Simulation summary

crystal, symmetry, system, functional, remark, surface energy [J/m²], lab value
β-FeB, -, "(0 0 1) face, 4.0 Å film", PBE, -, 2.7, -
hexagonal BaS, P63/mmc, "(11-20) face, 10.9 Å film", PBE, doubtful: it includes the strain energy of another functional's geometry, 0.6, -
cubic LaB6, Pm-3m, "(1 1 0) face, 11.7 Å film", PBEsol, -, 3.0, -
WMo, Imma, "(001) surface, 17.8 Å film", PBEsol, -, 3.3, -
monoclinic TiHfGeSi3, C2, "(1 0 0) face, 8.6 Å film", PBEsol, -, 1.8, -
alpha-quartz GeO2, P3221, "(0001) face, 9.6 Å film", rigid-ion Morse (force field), -, 1.2, -
hexagonal TaP, P-6m2, "(11-20) face, 8.2 Å film", PET-OMat-S (machine-learned potential), -, 2.4, -
β-AlNi, -, "(1 1 0) face, 12.1 Å film", MACE-MPA-0 (machine-learned potential), -, 1.6, -
orthorhombic SnCuAg2, Pmmn, "(1 0 0) face, 7.1 Å film", PBE, -, 0.6, -
rock-salt TiN, Fm-3m, "(001) surface, 6.4 Å film", PBEsol, doubtful: it includes the strain energy of another functional's geometry, 1.5, -
famatinite-type Cu3SbSe4, -, "(1 0 0) face, 5.7 Å film", MACE-MPA-0 (machine-learned potential), -, 0.5, -
monoclinic CdPb3Te4, C2/m, "(1 0 0) face, 7.3 Å film", PET-OMat-S (machine-learned potential), -, 0.3, -
rhombohedral GaZnPtSr, R3m, "(11-20) face, 10.9 Å film", r²SCAN+SOC, doubtful: it includes the strain energy of another functional's geometry, 1.0, -
orthorhombic Sn2CuAu, Imm2, "(0 1 0) face, 5.3 Å film", PBEsol, -, 1.1, -
L10 CuNi, -, "(1 1 0) face, 14.0 Å film", EAM (force field), -, 2.7, -
anatase HfO2, I41/amd, "(110) surface, 7.1 Å film", MACE-MPA-0+D3(BJ) (machine-learned potential), -, 2.0, -
hcp Pd, P63/mmc, "(10-10) face, 9.6 Å film", PBE, -, 1.3, "Pd (fcc, Fm-3m): mean surface energy 2.1 J/m²"
CuAu-type InMg, -, "(1 1 0) face, 18.3 Å film", PET-MAD-S 1.6 (machine-learned potential), -, 0.6, -
trigonal B4N2PAs, P3m1, "(11-20) face, 7.4 Å film", LDA, doubtful: it includes the strain energy of another functional's geometry, -0.1, -
monoclinic ZnTiTe4, P2/m, "(1 0 0) face, 11.8 Å film", PET-OMAD-S (machine-learned potential), -, 0.0, -
Ga2Al3PSb4, R3m, "(11-20) surface, 8.5 Å film", PBEsol, -, 0.6, -
monoclinic ordered Hf0.5Ti0.5O2, C2/m, "(0 0 1) face, 19.4 Å film", PBEsol, -, 0.6, -
L10 NiCo, -, "(1 1 0) face, 8.6 Å film", EAM (force field), -, 2.8, -
HfVN2, P-6m2, "(11-20) surface, 8.9 Å film", r2SCAN, -, 2.2, -